Pb replacing Al (Pb_Al) in monoclinic Al2Y3Zn9 (space group C2/m, No. 12) (1 in 4) was studied in mBEEF, where its N(E) within ~0.4 eV of EF equals 0.415 states/eV per atom.
Within HSE06, Zr replacing La (Zr_La) in tetragonal AsLaORu (space group P4/nmm, No. 129) (12.5% Zr) is found to have a N(E) within ~0.4 eV of EF of 0.159 states/eV per atom.
Ta replacing Rh (Ta_Rh) in CsCl-type InRh (space group Pm-3m, No. 221) (1 in 16) was studied in SG4, where its N(E) within ~0.4 eV of EF equals 0.535 states/eV per atom.
Within HSE06, a neutral Rh vacancy defect (Vac_Rh) (site 3 of 3) in trigonal Ga3Rh2Ru (space group P-3m1, No. 164) (36-atom cell) is found to have a N(E) within ~0.4 eV of EF of 0.219 states/eV per atom.
Within r²SCAN+rVV10, Sn replacing Si (Sn_Si) in B2 iron monosilicide (1 in 16) is found to have a N(E) within ~0.4 eV of EF of 0.512 states/eV per atom.
Mn substituting for Cu in theta-Al2Cu (space group I4/mcm) (25% Mn) was studied in MS2, where its N(E) within ~0.4 eV of EF equals 0.429 states/eV per atom, its near-EF spin polarization equals -9.41 %, its net μ_spin per cell equals 2.233 μB and its maximum local spin moment equals 2.127 μB.
Within r2SCAN, Cd replacing Ag (Cd_Ag) in tetragonal AgCaSi2Zn (space group I-4m2, No. 119) (1 in 5) is found to have a N(E) within ~0.4 eV of EF of 0.172 states/eV per atom.
orthorhombic CoNiPt2 (space group Pmm2, No. 25) was studied in r2SCAN, where its N(E) within ~0.4 eV of EF equals 0.923 states/eV per atom, its near-EF spin polarization equals -62.82 % and its maximum local spin moment equals 2.183 μB.
Ga replacing B (Ga_B) in monoclinic BNiRh2Y (space group P2/m, No. 10) (1 in 6) was studied in HSE06, where its N(E) within ~0.4 eV of EF equals 0.086 states/eV per atom.
Within LDA, a neutral In self-interstitial (In_i) in tetragonal InZnZr2 (space group P4/mmm, No. 123) (32-atom cell) (remark: doubtful: a label or description may not fit the structure that was computed) is found to have a N(E) within ~0.4 eV of EF of 0.770 states/eV per atom.
Cu substituting for Au (site 2 of 2) in Au (space group C2/m) (1 in 27) was studied in r2SCAN (remark: doubtful), where its N(E) within ~0.4 eV of EF equals 0.238 states/eV per atom.
Within r2SCAN, P replacing Se (P_Se) (site 4 of 4) in a sheet of Se8TaZr3 (6.25% P) is found to have a N(E) within ~0.4 eV of EF of 0.263 states/eV per atom.
Gd replacing Sr (Gd_Sr) in orthorhombic CuO2Sr (1 in 8) was studied in r2SCAN, where its N(E) within ~0.4 eV of EF equals 0.227 states/eV per atom, its near-EF spin polarization equals -3.26 %, its net μ_spin per cell equals 6.96 μB and its maximum local spin moment equals 6.755 μB.
Ca replacing Y (Ca_Y) (next to 6 Zn) in hexagonal SnYZn (space group P6_3/mmc, No. 194) (1 in 12) was studied in PBEsol, where its N(E) within ~0.4 eV of EF equals 0.186 states/eV per atom.
A neutral Ca antisite on the Au site (Ca_Au) in rhombohedral AuCa2Pd3 (space group R-3m, No. 166) (24-atom cell) was studied in PBEsol, where its N(E) within ~0.4 eV of EF equals 0.420 states/eV per atom.
Within r²SCAN+SOC, TiNbAl2 (space group P4/mmm) is found to have a N(E) within ~0.4 eV of EF of 0.565 states/eV per atom.